Calculated properties

amorphous In-Ga-Zn oxide (In:Ga:Zn = 5:1:3), In atom (bonded to 4 O and 1 H; to 6 O without the defect; 1.84 Å from the defect) at interstitial H (charge -1; as H on metal; nearest metals Zn at 1.7 Å, In at 1.8 Å, Zn at 2.6 Å, Zn at 3.1 Å and Ga at 3.2 Å) / LAK on r2SCAN geometries (remark: such values missed their lab check, which had only other elements; a learned potential made the glass; usually not the lowest form at this charge) / quadrupole coupling C_Q of ¹¹⁵In 110 MHz
alpha-quartz silica (P3_221, #154), B_Si, charge -1, C2 symmetry, local vibrational mode: the highest of 2, in a phonon gap / DFT-r2SCAN (remark: its lab check passed, but had no case like this; may lie within the host's longitudinal optical band) / harmonic wavenumber 905 cm-1 / harmonic wavenumber (¹⁰B in place of ¹¹B at the defect's B) 934 cm-1
a-Si3N4 with an areal density of 4.3 per nm² for NH2 and 4.3 per nm² for NH, reaction [C5H7O2]* + WF6 → F* + [C5H7O2]WF5 at a full inhibitor layer of acetylacetone (enol) (bound by Hacac + NH2* → C5H7O2* + NH3; 3.4 per nm²), less one molecule per cell,, 1.16 nm² of surface per supercell / rev-vdW-DF2//r2SCAN+rVV10 (remark: not checked against measurements; from a constrained structure, not a true saddle; its edge-sharing tetrahedra may be unusually reactive; one patch of a glass that a learned potential made; the slab has a lower form) / transition-state energy (relative to the separated reactants) 2.19 eV / activation barrier (from the adsorbed state) 2.57 eV
*WOCl4 → *WOCl3 + *Cl on t-WSi2(112) (tetragonal phase, Si-terminated) / harmonic transition-state theory on optB88-vdW//rev-vdW-DF2 (remark: the same calculation in rev-vdW-DF2 missed its lab check on barriers; the barrier may be too low, as DFT didn't follow the whole path; the saddle is mainly another motion than the bond's breaking) / log10 of the forward rate constant in s⁻¹ (200 °C) 8.8 / log10 of the forward rate constant in s⁻¹ (300 °C) 9.4 / log10 of the forward rate constant in s⁻¹ (400 °C) 9.9 / log10 of the reaction probability per collision from the gas (300 °C) 0.0
Sc3RhC4 (Immm, #71), r2SCAN-optimized geometry with lattice parameters a < b < c / r2SCAN with spin–orbit coupling + Boltzmann transport with a constant relaxation time (remark: the same calculation in r2SCAN missed its lab check on Hall coefficients for a constant mean free path; the lattice has imaginary phonons at 295 K in one or more functionals; a component's sign depends on the scattering that is assumed; so anisotropic that a polycrystal's value can lie far from the mean) / ordinary weak-field Hall coefficient at 295 K (negative if electron-like) (field along a) 0.419 ×10⁻¹⁰ m³/C / ordinary weak-field Hall coefficient at 295 K (negative if electron-like) (field along b) 5.04 ×10⁻¹⁰ m³/C / ordinary weak-field Hall coefficient at 295 K (negative if electron-like) (field along c) 3.26 ×10⁻¹⁰ m³/C / ordinary weak-field Hall coefficient at 295 K (negative if electron-like) (averaged over directions) 2.91 ×10⁻¹⁰ m³/C
amorphous Al2O3 film surface with an areal OH density of 7.2/nm², reaction Ta(NMe2)5 → Ta(NMe2)4* + NMe2* (Ta(NMe2)5 = pentakis(dimethylamido)tantalum), 1.11 nm² of surface per supercell / HSE06-D3(BJ)//r2SCAN+rVV10 (remark: r2SCAN+rVV10 missed its lab check on barriers; a higher saddle may lie on the way; a lower path may exist; crowded by its periodic images; includes a rearrangement of the surface; one patch of a glass that a learned potential made; other bonds change too; the slab has a lower form) / activation barrier (from the adsorbed state) 3.08 eV
the sublimation InBr3(s) → InBr3(g), layered structure, space group C2/m, 2 formula units per primitive cell / r2SCAN-D4//rev-vdW-DF2 (remark: the same calculation in rev-vdW-DF2 missed its lab check on differences between like compounds; the volume may be wrong, to judge by measurements) / static sublimation energy (no vibrations) 141.2 kJ/mol / sublimation enthalpy at 298 K 136.4 kJ/mol / D4 dispersion part of the static sublimation energy 33.2 kJ/mol
gaseous Mo(C4H6)(CO)⁻, anion of: (butadiene)(carbonyl)molybdenum / ωB97M-V//ωB97X-D3(BJ) (remark: a ground state's spin is unsure) / ground-state spin multiplicity 2
the reaction SiCl2* → SiCl* + Cl* on Ni/Si-terminated NiSi(111) precovered with 3.5 Cl per nm², 1.16 nm² cell / harmonic transition-state theory on optB88-vdW//rev-vdW-DF2 (remark: the same calculation in rev-vdW-DF2 missed its lab check on clean surfaces' barriers; the saddle has no imaginary mode on a rigid slab; the surface itself rearranges; the layer rearranges into a higher form than its reference, and a lower one may exist; any barrier to entering the layer is left out) / log10 of the reaction probability per collision from the gas (300 °C, if the layer doesn't block it) 0.0
Hf(OiPr)4 adsorbed on bare W(110), adsorbed without dissociation, 0.67/nm² / r2SCAN+rVV10 (remark: this method missed its lab check; counts from the monomer, though the vapour can be largely dimers) / adsorption energy (negative if bound) -3.99 eV
bare (111)-oriented Cu2O surface, ordered monolayer of the thiol C4H10S (R-SH → RS* + H*, R = butyl, H* on a surface anion), surface density 4.84 molecules per nm², 3 in each cell / rev-vdW-DF2 (remark: not checked against measurements; a non-stoichiometric surface may be more stable; the molecules pull a cation off the surface, and may etch it) / reaction energy per molecule (from the uncoated surface and the gas, negative if favourable) -1.93 eV / reaction energy per area (from the uncoated surface and the gas, negative if favourable) -9.4 eV/nm²
a-InGaZnO4 obtained at a quenching rate of 3 K ps⁻¹, In atom (bonded to 6 O; 3.70 Å from the defect) at an O vacancy holding two H (charge +2; as one H on metal and a hydroxyl; the missing O was bonded to 2 In and 1 Ga; nearest metals Ga at 1.9 Å, In at 2.0 Å, In at 2.3 Å, Ga at 3.3 Å and Zn at 3.6 Å) / HSE06 on r2SCAN geometries (remark: such values missed their lab check, which had only other elements; a learned potential made the glass; the sign means little, as η is near 1) / quadrupole coupling C_Q of ¹¹⁵In -251 MHz